Calculated properties

amorphous InGaZnO_x (In/Ga/Zn molar ratio 3/1/2), O atom (bonded to 2 In and 2 Zn; 3.40 Å from the defect) at an O vacancy (charge 0; the missing O was bonded to 2 In and 1 Ga; nearest metals In at 1.7 Å, In at 2.3 Å, Ga at 2.4 Å, Ga at 3.1 Å and Zn at 3.5 Å) | LAK on r2SCAN geometries (remark: such values missed their lab check; a learned potential made the glass; it may ionize in a larger cell; the sign means little, as η is near 1) | C_Q (e²qQ/h) of ¹⁷O: -1.95 MHz
Ga2O3 in the amorphous phase, O atom (bonded to 3 Ga; 3.55 Å from the defect) at interstitial H (charge -1; as H on metal; nearest metals Ga at 1.6 Å, Ga at 2.3 Å, Ga at 2.6 Å, Ga at 2.7 Å and Ga at 3.1 Å) | LAK on r2SCAN geometries (remark: such values missed their lab check; a learned potential made the glass; usually not the lowest form at this charge; includes a lasting rearrangement of the glass) | C_Q (e²qQ/h) of ¹⁷O: 6.13 MHz
melt-quenched amorphous InGaZnO4 (quench rate 3 K/ps), O atom (bonded to 2 In and 2 Zn; 3.64 Å from the defect) at interstitial H (charge -1; as H on metal; nearest metals In at 1.9 Å, In at 2.0 Å, Ga at 2.7 Å, Ga at 2.8 Å and Zn at 3.0 Å) | r2SCAN (remark: such values missed their lab check; a learned potential made the glass; usually not the lowest form at this charge) | C_Q (e²qQ/h) of ¹⁷O: 3.81 MHz | electric field gradient asymmetry parameter: 0.14
amorphous indium-gallium oxide (3:1 In:Ga), O atom (bonded to 4 In at 2.14 to 2.19 Å), melt-quench model no. 3, without defects | r2SCAN with semicore states (remark: such values missed their lab check; a learned potential made the glass) | C_Q (e²qQ/h) of ¹⁷O: -1.31 MHz
amorphous In-Ga-Zn oxide (In:Ga:Zn = 2:1:3), O atom (bonded to 2 In and 2 Zn; to 1 In and 3 Zn without the defect; 2.83 Å from the defect) at interstitial H (charge -1; as a hydroxyl; nearest metals Zn at 2.3 Å, Zn at 2.4 Å, Zn at 2.5 Å, In at 2.5 Å and Zn at 2.7 Å) | r2SCAN (remark: such values missed their lab check; a learned potential made the glass; it may ionize in a larger cell; metals trap two of the electrons, and in HSE06 such forms are almost never as stable as charge +1; includes a lasting rearrangement of the glass) | C_Q (e²qQ/h) of ¹⁷O: -2.62 MHz | electric field gradient asymmetry parameter: 0.87
amorphous In-Ga-Zn oxide (In:Ga:Zn = 5:1:3), O atom (bonded to 2 In, 1 Ga and 1 Zn; 3.77 Å from the defect) at an O vacancy (charge +2; the missing O was bonded to 3 In and 1 Zn; nearest metals In at 2.3 Å, In at 2.7 Å, Zn at 2.7 Å, In at 2.8 Å and In at 3.4 Å) | HSE06 on r2SCAN geometries (remark: such values missed their lab check; a learned potential made the glass; includes a lasting rearrangement of the glass) | C_Q (e²qQ/h) of ¹⁷O: 1.63 MHz
amorphous gallium-zinc oxide (1:5 Ga:Zn), O atom (bonded to 4 Zn; 3.94 Å from the defect) at interstitial H (charge -1; as H on metal; nearest metals Zn at 1.7 Å, Zn at 1.8 Å, Zn at 2.6 Å, Zn at 3.3 Å and Zn at 3.3 Å) | r2SCAN (remark: such values missed their lab check; a learned potential made the glass; usually not the lowest form at this charge) | C_Q (e²qQ/h) of ¹⁷O: 2.64 MHz | electric field gradient asymmetry parameter: 0.17
amorphous indium-zinc oxide (1:5 In:Zn), O atom (bonded to 4 Zn; 3.73 Å from the defect) at interstitial H (charge -1; as a hydroxyl; nearest metals Zn at 2.3 Å, Zn at 2.4 Å, Zn at 2.4 Å, Zn at 2.5 Å and In at 2.8 Å) | LAK on r2SCAN geometries (remark: such values missed their lab check; a learned potential made the glass; it may ionize in a larger cell; metals trap two of the electrons, and in HSE06 such forms are almost never as stable as charge +1) | C_Q (e²qQ/h) of ¹⁷O: 2.56 MHz
amorphous InGaZnO_x (In/Ga/Zn molar ratio 1/1/2), O atom (bonded to 1 In and 3 Zn; 3.28 Å from the defect) at an O vacancy (charge 0; the missing O was bonded to 2 In and 2 Zn; nearest metals Zn at 1.7 Å, In at 2.0 Å, In at 2.1 Å, Zn at 2.4 Å and In at 3.2 Å) | HSE06 on r2SCAN geometries (remark: such values missed their lab check; a learned potential made the glass) | C_Q (e²qQ/h) of ¹⁷O: 3.08 MHz
amorphous InGaZnO_x (In/Ga/Zn molar ratio 3/1/1), O atom (bonded to 2 In and 1 Zn; 2.73 Å from the defect) at an O vacancy holding two H (charge 0; as two H on metals; the missing O was bonded to 2 In and 2 Zn; nearest metals Zn at 1.9 Å, In at 2.2 Å, Zn at 2.5 Å, In at 2.5 Å and Zn at 3.0 Å) | HSE06 on r2SCAN geometries (remark: such values missed their lab check; a learned potential made the glass; the sign means little, as η is near 1) | C_Q (e²qQ/h) of ¹⁷O: 3.26 MHz
amorphous InGaZnO_x (In/Ga/Zn molar ratio 2/1/2), O atom (bonded to 2 In and 2 Zn; 3.67 Å from the defect) (the higher in coupling of 2 such) at interstitial H (charge -1; as H on metal; nearest metals Zn at 1.6 Å, In at 2.0 Å, Zn at 2.8 Å, Zn at 3.5 Å and Zn at 3.6 Å) | LAK on r2SCAN geometries (remark: such values missed their lab check; a learned potential made the glass; usually not the lowest form at this charge) | C_Q (e²qQ/h) of ¹⁷O: 3.35 MHz
amorphous InGaZnO_x (In/Ga/Zn molar ratio 3/2/1), O atom (bonded to 1 In and 2 Ga at 1.88 to 2.13 Å), melt-quench model no. 2, without defects | r2SCAN (remark: such values missed their lab check; a learned potential made the glass) | C_Q (e²qQ/h) of ¹⁷O: 3.55 MHz | electric field gradient asymmetry parameter: 0.22